DFT results

Within HSE06, a (100)-cut slab of Mo<sub>2</sub>WTa<sub>3</sub> (roughly 9 angstroms thick, using the ordered phase's crystallographic axes, outermost molybdenum atoms replaced by chromium) (remark: doubtful) is found to have a density of states within about 0.2 eV of the Fermi level of 0.596 states/eV per atom.
Within HSE12s, the (11-20) facet of IrRu (space group #187) (d<sub>slab</sub> = 4.1 Å) is found to have a density of states within about 0.2 eV of the Fermi level of 1.004 states/eV per atom.
Within r²SCAN+SOC, Bi<sub>2</sub>SnCd (space group #122) is found to have a density of states within about 0.2 eV of the Fermi level of 0.121 states/eV per atom.
A (110) film of TiRh8 (about 11 Å thick ({100} on the underlying cubic axes), with Pt for the outermost Rh) was studied in vdW-DF2, where its density of states within about 0.2 eV of the Fermi level equals 1.063 states/eV per atom.
A (110)-cut slab of InLa (around 14 angstroms thick, outermost indium swapped out for cadmium) was studied in HSE06, where its density of states within about 0.2 eV of the Fermi level equals 0.706 states/eV per atom.
ZnRh<sub>2</sub>Ir (space group #139) was studied in r2SCAN, where its density of states within about 0.2 eV of the Fermi level equals 0.672 states/eV per atom and its mean Fermi velocity equals 3.835 10⁵ m/s.
A (001) film of Sr3AgIn (about 11 Å thick ({110} on the underlying tetragonal axes), with Ga for the outermost In) was studied in vdW-DF-C09 (remark: doubtful), where its density of states within about 0.2 eV of the Fermi level equals 0.925 states/eV per atom.
The (100) facet of AgPd<sub>2</sub>Ti<sub>2</sub> (space group #127) (d<sub>slab</sub> = 7.4 Å) was studied in r2SCAN, where its density of states within about 0.2 eV of the Fermi level equals 1.229 states/eV per atom.